Simulation summary

- tetragonal CoSnTa2O8 (P-421m): derived from displacements and Berry phases for the dielectric response (r²SCAN+U) lowest polar vibration 47 cm⁻¹